DFT results

Ta-on-Hf substitutional defect near the amorphous HfO2/amorphous InGaZn4O7 heterointerface, z = 0.8 Å into a-HfO2 (z = 0 at interface 1), bonding neighbors: 5 O; TASK (remark: one site in one model; shallow levels aren't counted; includes a wider rearrangement of the stack); stable charge across the gap of amorphous InGaZn4O7: 1 e